Simulation summary

The point defect Nb(Sb) (6-fold site) in Sb4Te3 in No. 166 (substituted fraction x = 1/28) was studied in r2SCAN meta-GGA, where its substitution energy equals -0.4 eV. The point defect Fe(Co) in Co2La in No. 227 (substituted fraction x = 1/16) was studied in r2SCAN meta-GGA (remark: doubtful: it includes the strain energy of another functional's geometry), where its substitution energy equals 0.2 eV. Within MACE-MPA-0 (machine-learned potential), Zn substituting for Al (site 3 of 4) in CdAl4As4S in R3m (1 in 16) is found to have a substitution energy of 1.0 eV. The point defect La(Ba) in cubic MoBaO3 (substituted fraction x = 1/8) was studied in HSE06 hybrid DFT (remark: doubtful: it includes the strain energy of another functional's geometry), where its substitution energy equals -0.3 eV.